Relaxed structures from a DFT study of these cases:
- an O vacancy with added H near the interface of HfO2/SiO2 on Si(001) (model 2)
- an O vacancy near the interface of HfO2/SiO2 on Si(001) (model 2)

They can include metastable forms and reference structures, such as a clean host or a free molecule. Learned potentials proposed many of the starting structures, and made any amorphous part.

A periodic cell (H5Hf33O130Si122, charge -1), relaxed in r2SCAN:
290
Lattice="10.8885 0 0 0 10.8885 0 -0.2638 -0.329 39.0348" pbc="T T T"
O 7.944 7.977 0.199
O 2.731 8.058 0.274
O 2.664 2.566 0.358
Si 9.013 9.172 0.55
Si 7.348 1.623 0.637
Si 1.639 6.882 0.598
Si 1.571 1.411 0.717
Si 8.966 3.431 0.717
Si 6.83 6.871 0.671
Si 3.839 9.177 0.74
Si 3.739 3.711 0.793
Si 10.764 8.014 1.732
Si 5.455 2.516 1.85
Si 10.764 2.515 1.947
Si 8.018 5.227 1.905
Si 2.661 10.717 2.033
Si 8.082 10.749 2.039
Si 2.607 5.3 2.071
Si 5.361 8.018 2.081
Si 9.452 6.626 3.197
Si 4.083 1.193 3.306
Si 1.196 3.923 3.339
Si 6.686 3.904 3.321
Si 1.21 9.325 3.258
Si 9.511 1.134 3.384
Si 4.013 6.614 3.403
Si 6.691 9.42 3.398
Si 2.652 2.557 4.633
Si 8.102 7.986 4.628
Si 8.087 2.537 4.658
Si 5.354 5.234 4.729
Si 10.75 5.294 4.675
Si 2.592 7.992 4.66
Si 10.831 10.66 4.724
Si 5.335 10.738 4.759
Si 1.317 1.172 6.019
Si 9.417 3.908 6.038
Si 1.253 6.627 6.033
Si 6.737 6.625 6.02
Si 3.95 9.343 6.05
Si 6.732 1.203 6.061
Si 3.977 3.891 6.068
Si 9.438 9.319 6.057
Si 5.367 2.548 7.422
Si 10.816 2.533 7.361
Si 2.613 5.272 7.402
Si 8.067 5.265 7.404
Si 5.342 7.969 7.375
Si 10.797 7.965 7.417
Si 2.624 10.705 7.423
Si 8.071 10.701 7.402
Si 9.448 1.183 8.74
Si 6.703 9.321 8.745
Si 4.008 1.167 8.756
Si 1.262 3.896 8.751
Si 6.721 3.919 8.79
Si 3.983 6.624 8.772
Si 9.428 6.609 8.769
Si 1.259 9.333 8.779
Si 2.65 2.542 10.086
Si 8.128 2.567 10.127
Si 10.772 5.236 10.118
Si 5.343 5.269 10.143
Si 8.061 7.965 10.121
Si 5.352 10.679 10.103
Si 10.747 10.669 10.11
Si 2.628 7.987 10.155
Si 1.253 1.164 11.371
Si 6.757 1.152 11.398
Si 4.005 3.877 11.488
Si 1.219 6.6 11.469
Si 6.718 6.617 11.512
Si 9.388 9.317 11.517
Si 4.01 9.352 11.517
Si 9.463 3.92 11.571
Si 0.007 2.491 12.82
Si 5.436 2.478 12.769
Si 2.589 5.239 12.798
Si 2.575 10.751 12.769
Si 8.042 5.274 12.94
Si 10.728 7.922 12.87
Si 5.401 8.005 12.887
Si 8.026 10.718 12.853
Si 3.966 1.224 14.094
Si 9.476 1.164 14.138
Si 3.976 6.594 14.113
Si 1.245 9.341 14.103
Si 1.365 3.813 14.243
Si 6.716 3.797 14.254
Si 6.663 9.444 14.331
Si 9.342 6.665 14.38
Si 4.943 4.874 15.336
Si 3.391 3.079 15.447
Si 10.548 4.907 15.4
Si 2.772 8.138 15.388
Si 4.869 10.498 15.533
Si 10.636 10.513 15.457
Si 8.365 2.649 15.566
Si 8.27 8.426 15.725
O 9.421 3.844 15.921
O 3.861 9.255 15.882
O 9.519 9.44 16.024
H 0.402 0.259 16.633
O 0.49 5.311 16.714
O 2.041 7.487 16.679
H 5.246 5.228 16.75
O 5.036 0.339 16.98
O 8.016 1.893 16.959
O 3.822 2.664 17
O 7.548 8.268 17.197
Si 1.187 6.451 17.575
Si 4.631 1.602 17.927
O -0.018 7.263 18.261
Si 7.612 1.406 18.464
O 7.594 10.665 18.46
O 6.063 1.929 18.638
O 2.17 5.626 18.551
Si 7.59 9.061 18.634
O 3.55 1.428 19.14
H 6.248 4.219 19.061
O 3.963 7.38 19.148
O 8.935 8.628 19.405
O 4.2 9.935 19.441
O 8.655 1.995 19.553
O 6.355 8.521 19.554
Si 10.335 7.861 19.661
Si 3.121 6.126 19.757
Si 4.781 8.518 19.953
O 4.194 5.039 20.21
Si 3.642 0.297 20.277
O 0.6 8.729 20.31
Si 5.787 4.658 20.374
O 10.448 3.816 20.57
O 9.906 6.598 20.637
Si 9.658 2.399 20.822
O 6.812 5.87 20.769
O 2.059 6.53 20.943
O 2.23 -0.15 20.975
O -0.131 1.163 21.012
O 4.58 0.729 21.496
O 5.772 3.558 21.546
O 4.245 8.391 21.49
O 6.982 10.533 21.725
Hf 8.21 6.71 21.82
Hf 1.964 8.481 21.772
Si 1.029 0.537 21.947
Hf 0.231 5.251 21.87
O 8.768 2.442 22.181
O 9.082 8.673 22.226
Si 5.713 0.33 22.55
O 6.81 8.024 22.701
Si 7.695 9.423 22.681
O 0.666 10.016 22.709
O 1.703 1.569 22.948
O 9.196 5.421 22.885
O 0.54 7.365 22.991
O 0.001 3.684 23.056
O 2.008 5.048 23.157
O 5.077 5.828 23.153
Hf 5.388 3.878 23.447
O 6.101 1.586 23.484
O 2.899 8.182 23.579
Hf 4.921 7.696 23.678
O 5.437 10.092 23.722
Hf 9.094 3.346 23.921
Hf 10.337 8.892 24.046
Hf 1.64 3.204 24.114
O 8.189 10.118 24.063
O 3.737 2.975 24.258
O 7.175 4.031 24.27
Hf 1.94 6.576 24.529
O 8.913 7.743 24.982
Hf 6.663 0.437 25.207
O -0.139 2.422 25.201
O 8.252 1.9 25.283
O 0.613 5.231 25.375
O 3.708 6.59 25.383
O 6.128 7.526 25.353
O 0.069 10.268 25.431
O 0.617 7.84 25.644
O 5.229 4.407 25.935
O 9.079 4.488 25.919
O 2.042 3.316 26.132
Hf 9.928 6.353 26.13
O 5.833 1.938 26.242
Hf 9.798 0.851 26.279
Hf 3.96 2.788 26.354
Hf 7.153 3.615 26.389
Hf 7.48 8.594 26.474
O 5.713 10.048 26.459
O 8.212 10.507 26.546
Hf 5.16 6.312 26.808
Hf 0.21 3.726 27.001
O 3.341 0.995 27.248
Hf 1.19 9.428 27.166
O 3.094 8.818 27.254
O 8.962 7.587 27.499
O 6.884 5.26 27.559
O 9.732 2.334 27.68
O 0.068 0.072 27.89
O 10.677 5.561 27.872
O 6.272 7.796 27.886
Hf 4.496 10.157 28.122
O 7.257 2.825 28.323
O 3.875 3.529 28.298
O 3.831 6.229 28.327
O 1.101 2.772 28.532
O 0.748 8.015 28.502
Hf 2.895 1.924 29.119
O 6.479 10.149 29.089
O 2.31 10.051 29.221
Hf 9.927 7.127 29.3
Hf 2.722 7.754 29.309
O 4.601 0.866 29.441
Hf 10.518 1.405 29.433
Hf 7.171 4.519 29.518
Hf 6.601 1.299 29.565
O 8.619 0.795 29.662
O 4.458 8.657 29.674
O 8.881 5.451 29.778
Hf 6.395 8.15 29.898
Hf 4.129 4.812 30.004
O 5.941 6.062 30.024
O 8.551 8.444 30.098
O 5.643 3.236 30.265
O 1.515 1.281 30.471
O 2.729 6.075 30.581
O 2.897 3.311 30.798
O 10.507 10.498 30.81
O 10.497 2.871 31.038
O -0.161 6.446 31.024
O 1.801 8.252 31.131
Hf 1.639 10.224 31.18
Hf 8.53 10.325 31.228
O 7.845 3.82 31.392
O 6.982 1.133 31.513
Hf 9.693 4.725 31.588
O 6.772 9.216 31.693
Hf 1.393 2.75 32.001
O 3.383 10.4 32.082
O 4.939 4.781 32.16
Hf 6.129 2.9 32.303
Hf 1.543 6.544 32.276
O 0.799 4.594 32.518
O 5.335 7.473 32.647
O 1.135 0.78 32.906
O 4.65 1.669 32.894
Si 6.17 8.778 33.14
Si 4.724 6.041 33.186
O 8.867 10.357 33.221
Si 4.189 0.182 33.292
O 9.008 5.4 33.311
O 3.159 6.258 33.425
O 0.556 7.607 33.628
O 5.326 10.006 33.773
O 6.569 3.347 34.178
O 7.39 8.453 34.173
Si 1.669 0.951 34.422
O 1.596 2.643 34.407
O 5.61 5.796 34.513
O 3.151 0.369 34.577
Si 8.546 9.553 34.584
Si 9.236 5.163 34.876
O 10.181 3.828 35.043
Si 0.016 7.659 35.124
Si 6.396 4.562 35.198
O 9.893 8.922 35.256
Si 0.8 3.582 35.538
O 0.735 0.421 35.626
O 10.023 6.377 35.573
O 7.868 4.993 35.715
O 1.629 4.921 35.773
O 7.9 10.426 35.817
O 1.313 7.569 36.145
O 5.477 4.258 36.502
Si 1.921 6.186 36.75
O 0.738 2.678 36.886
Si 0.233 1.138 36.995
O 3.54 6.2 36.95
O 9.523 1.092 37.133
Si 8.347 -0.015 37.292
Si 4.675 5.189 37.537
O 7.113 0.673 38.123
O 1.146 5.874 38.165
O 8.977 9.643 38.176
O 0.867 0.444 38.31
H 9.075 3.496 38.369
O 5.75 6.057 38.388
O 3.923 4.123 38.475
H 4.206 9.437 38.566

A periodic cell (H5Hf33O130Si122, charge -1), relaxed in r2SCAN:
290
Lattice="10.8885 0 0 0 10.8885 0 -0.2638 -0.329 39.0348" pbc="T T T"
O 2.727 8.031 0.244
O 7.934 7.957 0.184
O 2.652 2.547 0.335
Si 7.339 1.597 0.649
Si 1.633 6.861 0.604
Si 9.006 9.144 0.562
Si 1.564 1.395 0.736
Si 8.956 3.404 0.736
Si 6.828 6.851 0.688
Si 3.828 9.15 0.748
Si 3.735 3.679 0.795
Si 10.758 7.989 1.742
Si 5.446 2.489 1.861
Si 8.009 5.205 1.919
Si 10.757 2.492 1.964
Si 2.652 10.692 2.04
Si 8.075 10.723 2.046
Si 2.604 5.276 2.066
Si 5.351 7.995 2.089
Si 9.446 6.601 3.212
Si 4.075 1.167 3.319
Si 1.194 3.903 3.348
Si 6.676 3.88 3.333
Si 1.201 9.303 3.27
Si 9.502 1.11 3.399
Si 4.004 6.591 3.412
Si 6.684 9.395 3.409
Si 2.646 2.536 4.638
Si 8.097 7.962 4.636
Si 8.078 2.513 4.665
Si 5.343 5.212 4.736
Si 10.746 5.272 4.686
Si 2.583 7.971 4.665
Si 10.822 10.636 4.735
Si 5.329 10.714 4.769
Si 1.309 1.154 6.027
Si 9.408 3.884 6.047
Si 1.247 6.609 6.043
Si 6.729 6.603 6.027
Si 6.724 1.184 6.072
Si 3.968 3.869 6.078
Si 3.94 9.32 6.06
Si 9.428 9.295 6.067
Si 5.358 2.529 7.425
Si 10.807 2.512 7.364
Si 2.605 5.249 7.405
Si 8.057 5.243 7.406
Si 5.332 7.946 7.376
Si 10.79 7.946 7.42
Si 2.615 10.686 7.425
Si 8.062 10.678 7.404
Si 9.438 1.161 8.742
Si 6.695 9.294 8.746
Si 3.999 1.148 8.758
Si 1.254 3.874 8.754
Si 6.712 3.899 8.797
Si 3.974 6.603 8.776
Si 9.421 6.587 8.768
Si 1.251 9.316 8.784
Si 2.643 2.525 10.079
Si 8.122 2.547 10.119
Si 5.329 5.245 10.143
Si 10.762 5.215 10.11
Si 8.057 7.942 10.109
Si 2.623 7.973 10.143
Si 10.733 10.649 10.111
Si 5.342 10.655 10.09
Si 6.746 1.13 11.384
Si 1.241 1.154 11.367
Si 3.987 3.854 11.492
Si 1.208 6.59 11.453
Si 6.714 6.599 11.502
Si 3.998 9.338 11.509
Si 9.371 9.292 11.516
Si 9.454 3.901 11.564
Si 5.422 2.448 12.747
Si 2.558 10.73 12.749
Si 0 2.488 12.811
Si 2.573 5.23 12.775
Si 8.009 10.695 12.835
Si 8.033 5.244 12.921
Si 10.716 7.898 12.851
Si 5.401 7.999 12.858
Si 9.471 1.135 14.111
Si 3.942 1.205 14.078
Si 3.984 6.581 14.07
Si 1.232 9.314 14.088
Si 1.354 3.82 14.24
Si 6.707 3.759 14.232
Si 6.642 9.433 14.328
Si 9.336 6.631 14.362
Si 4.937 4.854 15.296
Si 2.784 8.114 15.335
Si 3.364 3.083 15.389
Si 10.515 4.871 15.416
Si 10.618 10.483 15.433
Si 8.352 2.606 15.528
Si 4.83 10.484 15.522
Si 8.269 8.394 15.675
O 3.833 9.236 15.923
O 9.405 3.789 15.956
O 9.497 9.423 16.041
H 0.379 0.23 16.617
O 2.064 7.37 16.608
H 5.244 5.21 16.715
O 0.356 5.273 16.82
O 8.018 1.836 16.949
O 4.986 0.356 16.98
O 3.733 2.685 16.985
O 7.571 8.189 17.18
Si 1.166 6.436 17.535
Si 4.58 1.647 17.878
O 0.041 7.357 18.245
Si 7.515 1.341 18.398
O 7.493 10.599 18.45
O 6.021 1.99 18.596
O 2.108 5.627 18.599
Si 7.564 8.991 18.587
O 3.83 7.502 19.106
O 3.537 1.492 19.154
O 8.886 8.564 19.444
O 4.244 10.003 19.442
H 10.144 3.938 19.468
O 6.325 8.436 19.515
O 8.526 1.848 19.586
Si 10.349 7.885 19.639
Si 3.068 6.22 19.735
Si 4.763 8.555 19.904
Si 3.642 0.35 20.255
O 4.214 5.236 20.269
O 10.219 3.711 20.403
O 0.561 8.765 20.366
O 9.997 6.561 20.601
Si 9.496 2.24 20.829
O 6.832 5.765 20.831
O 2.222 -0.118 20.95
O 10.69 1.125 21.028
O 2.069 6.619 20.976
Si 5.425 5.148 21.335
O 4.564 0.71 21.524
O 4.279 8.413 21.47
O 5.53 3.591 21.713
O 6.986 10.459 21.682
Hf 8.286 6.699 21.764
Hf 1.983 8.564 21.772
Si 1.021 0.558 21.932
Hf 0.376 5.476 22.002
O 8.74 2.443 22.233
O 9.15 8.635 22.229
Si 5.716 0.225 22.503
Si 7.764 9.392 22.648
O 6.872 7.991 22.686
O 0.695 10.051 22.721
O 5.097 5.826 22.825
O 1.692 1.61 22.903
O 0.078 3.709 22.864
O 9.256 5.502 22.947
O 0.58 7.373 23.034
O 2.105 5.114 23.221
O 6.148 1.499 23.42
Hf 5.451 3.473 23.645
O 2.94 8.229 23.582
Hf 4.957 7.744 23.659
O 5.452 10.013 23.701
Hf 9.203 3.447 23.91
O 8.269 10.184 23.97
Hf 1.656 3.244 24.078
Hf 10.354 8.938 24.076
O 7.245 4.02 24.25
O 3.689 2.781 24.296
Hf 1.981 6.646 24.587
O 8.908 7.857 25.053
Hf 6.76 0.395 25.194
O -0.092 2.509 25.153
O 3.84 6.572 25.23
O 8.309 1.918 25.253
O 0.572 5.29 25.298
O 6.156 7.537 25.337
O 0.138 10.33 25.443
O 0.657 7.892 25.695
O 5.239 4.362 25.848
O 9.101 4.523 25.93
O 5.842 1.965 26.052
O 2.086 3.462 26.106
Hf 9.926 6.412 26.128
Hf 9.839 0.894 26.258
Hf 3.92 2.704 26.409
Hf 7.197 3.604 26.371
O 5.758 10.07 26.464
O 8.267 10.514 26.511
Hf 7.465 8.602 26.551
Hf 5.191 6.271 26.777
Hf 0.255 3.786 27.003
O 3.304 0.914 27.164
Hf 1.236 9.504 27.188
O 3.108 8.734 27.295
O 6.878 5.24 27.524
O 8.921 7.555 27.547
O 9.754 2.39 27.653
O 0.053 0.103 27.891
O -0.125 5.617 27.852
O 6.183 7.778 27.904
Hf 4.538 10.067 28.141
O 3.816 6.113 28.242
O 7.24 2.788 28.274
O 3.874 3.391 28.321
O 1.142 2.733 28.486
O 0.753 8.106 28.532
Hf 2.834 1.731 29.129
O 6.482 10.069 29.101
Hf 2.73 7.619 29.242
O 2.367 10.271 29.163
O 4.654 0.842 29.337
Hf 9.93 7.151 29.316
Hf 10.483 1.423 29.427
Hf 6.623 1.269 29.548
Hf 7.184 4.488 29.508
O 8.619 0.742 29.595
O 8.902 5.435 29.73
O 4.408 8.586 29.69
Hf 4.111 4.667 29.99
O 5.913 5.981 29.984
Hf 6.356 8.079 29.968
O 8.505 8.38 30.137
O 5.681 3.167 30.251
O 1.418 1.265 30.495
O 2.694 5.963 30.499
O 2.914 3.173 30.809
O 10.491 10.434 30.779
O 10.469 2.87 31.031
O -0.164 6.469 31.022
O 1.869 8.229 31.05
Hf 1.621 10.202 31.163
Hf 8.517 10.305 31.235
O 7.857 3.821 31.364
O 7.051 1.114 31.485
Hf 9.702 4.738 31.575
O 6.734 9.261 31.679
Hf 1.365 2.719 32.018
O 3.376 10.444 32.019
O 4.936 4.698 32.126
Hf 1.567 6.544 32.244
Hf 6.168 2.861 32.313
O 0.82 4.595 32.47
O 5.464 7.383 32.486
O 1.109 0.725 32.896
O 4.765 1.576 32.92
Si 4.779 6 33.109
Si 6.183 8.724 33.114
O 8.853 10.339 33.209
Si 4.188 0.125 33.283
O 9.006 5.405 33.279
O 3.226 6.301 33.318
O 0.607 7.61 33.594
O 5.234 9.855 33.763
O 7.408 8.421 34.133
O 6.601 3.359 34.159
Si 1.647 0.916 34.416
O 1.573 2.614 34.362
O 5.644 5.796 34.445
O 3.137 0.343 34.538
Si 8.552 9.531 34.586
Si 9.246 5.162 34.849
O 10.186 3.823 34.983
Si 0.055 7.651 35.099
Si 6.408 4.572 35.189
O 9.922 8.909 35.205
Si 0.794 3.568 35.522
O 10.05 6.372 35.518
O 0.739 0.393 35.626
O 1.628 4.905 35.745
O 7.881 5.011 35.689
O 7.893 10.374 35.816
O 1.343 7.544 36.111
O 5.473 4.27 36.463
O 0.72 2.655 36.849
Si 1.928 6.16 36.758
O 3.545 6.163 36.935
Si 0.219 1.114 37.002
O 9.509 1.057 37.084
Si 8.337 -0.049 37.305
Si 4.678 5.162 37.554
O 7.108 0.65 38.116
O 1.133 5.858 38.149
O 8.978 9.612 38.17
O 0.85 0.435 38.312
H 9.066 3.46 38.382
O 5.758 6.023 38.388
O 3.934 4.068 38.452
H 4.197 9.414 38.574

A periodic cell (H5Hf33O130Si122, charge +1), relaxed in r2SCAN:
290
Lattice="10.8885 0 0 0 10.8885 0 -0.2638 -0.329 39.0348" pbc="T T T"
O 7.943 8.001 0.19
O 2.735 8.083 0.24
O 2.654 2.591 0.344
Si 9.017 9.19 0.55
Si 7.348 1.641 0.624
Si 1.647 6.905 0.576
Si 1.563 1.439 0.729
Si 8.964 3.454 0.71
Si 6.832 6.895 0.669
Si 3.836 9.206 0.726
Si 3.739 3.725 0.784
Si 10.772 8.035 1.723
Si 5.455 2.537 1.844
Si 8.019 5.253 1.902
Si 10.76 2.549 1.951
Si 2.662 10.742 2.03
Si 8.085 10.775 2.032
Si 2.613 5.329 2.055
Si 5.358 8.049 2.071
Si 9.453 6.655 3.192
Si 4.082 1.222 3.304
Si 6.683 3.934 3.316
Si 1.197 3.961 3.332
Si 1.208 9.354 3.254
Si 9.506 1.167 3.384
Si 4.011 6.648 3.395
Si 6.688 9.453 3.39
Si 2.652 2.595 4.627
Si 8.103 8.022 4.621
Si 8.085 2.573 4.658
Si 5.353 5.271 4.723
Si 10.752 5.332 4.673
Si 2.593 8.028 4.658
Si 10.831 10.695 4.721
Si 5.338 10.774 4.757
Si 1.314 1.214 6.015
Si 9.416 3.948 6.036
Si 1.252 6.668 6.032
Si 6.736 6.666 6.014
Si 3.95 9.383 6.049
Si 6.729 1.244 6.063
Si 3.974 3.933 6.064
Si 9.435 9.358 6.054
Si 5.364 2.593 7.422
Si 10.816 2.577 7.361
Si 2.613 5.316 7.402
Si 8.067 5.311 7.402
Si 5.344 8.013 7.374
Si 10.797 8.01 7.415
Si 8.072 10.745 7.402
Si 2.624 10.753 7.422
Si 9.447 1.229 8.742
Si 6.703 9.369 8.746
Si 4.003 1.22 8.76
Si 1.259 3.944 8.752
Si 6.717 3.971 8.788
Si 3.981 6.674 8.771
Si 9.428 6.657 8.769
Si 1.257 9.383 8.776
Si 2.646 2.598 10.095
Si 8.123 2.619 10.123
Si 5.341 5.323 10.145
Si 10.773 5.289 10.12
Si 8.067 8.02 10.124
Si 5.351 10.73 10.103
Si 10.75 10.719 10.114
Si 2.629 8.043 10.152
Si 1.254 1.214 11.38
Si 6.75 1.209 11.398
Si 3.998 3.942 11.497
Si 1.22 6.662 11.468
Si 6.715 6.679 11.509
Si 4.007 9.41 11.521
Si 9.393 9.371 11.527
Si 9.456 3.974 11.566
Si 2.579 -0.08 12.786
Si -0.007 2.542 12.817
Si 5.43 2.536 12.77
Si 2.592 5.322 12.811
Si 8.026 -0.106 12.853
Si 8.038 5.336 12.932
Si 10.741 7.981 12.884
Si 5.403 8.07 12.89
Si 3.961 1.297 14.117
Si 3.986 6.679 14.141
Si 1.256 9.403 14.131
Si 9.469 1.219 14.155
Si 1.334 3.888 14.221
Si 6.701 3.867 14.245
Si 6.664 9.515 14.334
Si 9.337 6.719 14.375
Si 3.341 3.169 15.424
Si 4.934 4.932 15.351
Si 10.516 4.952 15.4
Si 2.81 8.239 15.425
Si 8.337 2.719 15.547
Si 10.634 10.572 15.472
Si 4.893 10.594 15.56
Si 8.276 8.486 15.703
O 9.405 3.883 15.97
O 3.868 9.38 15.982
O 9.511 9.506 16.057
H 0.384 0.322 16.66
O 0.479 5.361 16.706
O 2.087 7.535 16.705
H 5.237 5.246 16.779
O 5.121 0.496 17.03
O 7.897 1.984 16.976
O 3.706 2.749 17.037
O 7.547 8.325 17.189
Si 1.191 6.499 17.542
Si 4.505 1.686 17.91
O -0.005 7.336 18.23
Si 7.696 1.428 18.458
O 2.14 5.642 18.548
O 7.552 10.716 18.51
Si 7.581 9.081 18.622
O 6.039 2.086 18.779
O 3.904 7.44 19.092
O 3.556 1.5 19.21
O 8.909 8.64 19.43
O 4.17 9.977 19.405
O 6.329 8.545 19.521
O 8.656 2.038 19.58
Si 10.342 7.896 19.631
H 5.919 2.511 19.66
Si 3.081 6.191 19.723
Si 4.755 8.55 19.895
O 4.201 5.162 20.242
Si 3.619 0.301 20.287
O 0.586 8.767 20.316
O 10.477 3.819 20.573
O 9.953 6.596 20.589
O 6.809 5.801 20.771
Si 9.68 2.42 20.857
O 2.041 6.562 20.938
O 2.22 -0.138 20.991
O 10.743 1.158 21.025
Si 5.443 5.114 21.283
O 4.257 8.387 21.445
O 4.605 0.696 21.484
O 5.615 3.537 21.604
O 6.98 10.452 21.719
Hf 8.279 6.689 21.756
Hf 1.945 8.497 21.768
Hf 0.272 5.25 21.86
Si 1.011 0.538 21.969
O 8.768 2.465 22.196
O 9.12 8.624 22.235
Si 5.7 0.203 22.538
O 6.835 7.953 22.668
Si 7.727 9.353 22.672
O 0.66 10.012 22.722
O 5.103 5.713 22.803
O 9.233 5.432 22.863
O 1.685 1.57 22.96
O 0.578 7.356 22.996
O 0.028 3.682 23.052
O 2.051 5.034 23.143
O 6.1 1.484 23.454
Hf 5.426 3.518 23.598
O 2.936 8.198 23.56
Hf 4.936 7.71 23.661
O 5.394 9.971 23.695
Hf 9.153 3.341 23.957
O 8.179 10.082 24.043
Hf 1.649 3.202 24.143
Hf 10.367 8.874 24.09
O 3.709 2.791 24.299
O 7.211 3.968 24.259
Hf 1.963 6.569 24.507
O 8.943 7.737 25.007
Hf 6.722 0.369 25.237
O -0.102 2.42 25.223
O 3.838 6.518 25.172
O 8.29 1.858 25.272
O 0.645 5.219 25.349
O 6.155 7.498 25.307
O 0.102 10.264 25.45
O 0.657 7.828 25.634
O 5.235 4.326 25.849
O 9.098 4.485 25.914
O 2.082 3.357 26.149
Hf 9.972 6.341 26.145
O 5.853 1.911 26.151
Hf 9.827 0.837 26.306
Hf 3.934 2.666 26.43
Hf 7.181 3.578 26.4
O 5.743 9.999 26.445
Hf 7.477 8.539 26.513
O 8.24 10.462 26.538
Hf 5.174 6.238 26.771
Hf 0.253 3.711 27.043
O 3.318 0.871 27.181
Hf 1.25 9.47 27.204
O 3.115 8.697 27.284
O 6.86 5.215 27.526
O 8.95 7.524 27.512
O 9.74 2.342 27.689
O 0.062 0.065 27.906
O -0.142 5.555 27.872
O 6.22 7.738 27.88
Hf 4.532 10.042 28.146
O 3.817 6.081 28.233
O 7.249 2.776 28.297
O 3.876 3.358 28.33
O 1.134 2.689 28.524
O 0.754 8.054 28.505
O 6.469 10.045 29.094
Hf 2.841 1.7 29.15
Hf 2.73 7.589 29.243
O 2.357 10.213 29.16
Hf 9.924 7.125 29.322
O 4.647 0.805 29.366
Hf 10.484 1.378 29.463
Hf 7.178 4.467 29.53
O 8.612 0.709 29.604
Hf 6.618 1.244 29.559
O 8.887 5.424 29.742
O 4.416 8.551 29.674
Hf 4.111 4.639 30.005
O 5.906 5.964 29.988
Hf 6.364 8.058 29.956
O 8.508 8.363 30.116
O 5.678 3.14 30.263
O 1.434 1.223 30.516
O 2.698 5.939 30.502
O 2.914 3.147 30.815
O 10.489 10.414 30.789
O 10.472 2.833 31.047
O -0.156 6.436 31.012
O 1.865 8.197 31.04
Hf 1.619 10.166 31.188
Hf 8.51 10.282 31.245
O 7.857 3.793 31.372
O 7.043 1.083 31.494
Hf 9.705 4.71 31.577
O 6.744 9.217 31.679
Hf 1.37 2.692 32.031
O 3.375 10.402 32.036
O 4.937 4.676 32.134
Hf 1.568 6.517 32.246
Hf 6.164 2.834 32.328
O 0.821 4.57 32.474
O 5.452 7.363 32.507
O 1.111 0.699 32.913
O 4.751 1.557 32.918
Si 4.774 5.977 33.12
Si 6.184 8.699 33.122
O 8.851 10.329 33.211
Si 4.189 0.101 33.292
O 9.012 5.391 33.274
O 3.218 6.268 33.329
O 0.6 7.613 33.573
O 5.25 9.845 33.766
O 7.411 8.406 34.144
O 6.599 3.331 34.174
Si 1.658 0.898 34.428
O 1.588 2.599 34.367
O 5.641 5.77 34.455
O 3.144 0.319 34.552
Si 8.55 9.523 34.587
Si 9.258 5.153 34.844
O 10.202 3.817 34.981
Si 0.055 7.652 35.08
Si 6.421 4.554 35.193
O 9.922 8.906 35.209
Si 0.811 3.567 35.514
O 10.062 6.367 35.509
O 0.746 0.389 35.644
O 1.647 4.904 35.739
O 7.895 4.996 35.686
O 7.895 10.384 35.811
O 1.351 7.552 36.087
O 5.499 4.272 36.487
Si 1.943 6.174 36.728
O 0.737 2.667 36.853
O 3.56 6.19 36.913
Si 0.221 1.132 36.999
O 9.509 1.091 37.081
Si 8.34 -0.018 37.286
Si 4.691 5.194 37.536
O 7.111 0.683 38.106
O 1.158 5.89 38.136
O 8.986 9.655 38.167
O 0.839 0.463 38.326
H 9.08 3.515 38.361
O 5.76 6.067 38.38
O 3.933 4.121 38.454
H 4.204 9.475 38.557
